Computed values

formula & space group & case & theory & remark & result \\
\hline
UCuSb₂ (100) surface & P4/nmm, #129 & 4.3 Å film & DFT (PBEsol) & - & computed band gap 0.00 eV \\
Pd₅Ag₃ & Fmmm, #69 & - & DFT (PBEsol) & - & unit-cell parameter a 5.530 angstrom; unit-cell parameter b 7.991 angstrom; lattice parameter c 11.04 angstrom; density ρ 11.65 g/cm^3; average nearest-neighbor distance 2.741 angstrom; average distance from Pd to its 12 nearest neighbors 2.782 angstrom \\
SnSb₃Te₆ & - & two-dimensional crystal & r2SCAN meta-GGA & doubtful & density of electronic states g(E) within roughly 0.4 eV on either side of the Fermi level 0.340 states/eV per atom \\
Pt₂Al & Pnma, #62 & Mn substituting for Pt (site 1 of 2), 1 in 16 & r2SCAN meta-GGA & - & unit-cell parameter a 5.406 angstrom; unit-cell parameter b 4.089 angstrom; lattice parameter c 7.932 angstrom; ⟨d_NN⟩ (dopant site, 13-fold coordination) 2.799 angstrom; relative variation of the volume per atom 0.167 % \\